First-principles data

Nickel impurity atoms dissolved in CTa2 in P-3m1 (rich limits set by the pure elements or spontaneous vacancies, ignoring other compounds) was studied in r2SCAN (remark: this method missed its lab check), where its activation energy for Ta-vacancy-mediated diffusion at equilibrium under Ta-rich conditions, referenced to the most stable site equals 7.87 eV and its equilibrium activation energy for diffusion by the Ta vacancy mechanism, relative to its most stable site (C-rich limit) equals 6.77 eV.
Tungsten impurity atoms dissolved in NTa2 in P-31m (rich limits set by the pure elements or spontaneous vacancies, ignoring other compounds) was studied in optB86b-vdW on r2SCAN geometries (remark: the same calculation in r2SCAN missed its lab check), where its activation energy for Ta-vacancy-mediated diffusion at equilibrium under Ta-rich conditions, referenced to the most stable site equals 6.11 eV and its equilibrium activation energy for diffusion by the Ta vacancy mechanism, relative to its most stable site (N-rich limit) equals 4.56 eV.
Dissolved Mo in Ta4N3 in I4/mmm (an ordered alloy, rich limits set by the pure elements or spontaneous vacancies, ignoring other compounds) was studied in r2SCAN (remark: this method missed its lab check), where its activation energy for Ta-vacancy-mediated diffusion at equilibrium under Ta-rich conditions, referenced to the most stable site equals 4.88 eV and its equilibrium activation energy for diffusion by the Ta vacancy mechanism, relative to its most stable site (N-rich limit) equals 4.60 eV.
Within r2SCAN, titanium impurity atoms dissolved in Si2Ta in P6222 (rich limits set by the pure elements or spontaneous vacancies, ignoring other compounds) (remark: this method missed its lab check; this route is in doubt) is found to have an activation energy for Ta-vacancy-mediated diffusion at equilibrium under Ta-rich conditions, referenced to the most stable site of 9.07 eV and an equilibrium activation energy for diffusion by the Ta vacancy mechanism, relative to its most stable site (Si-rich limit) of 7.70 eV.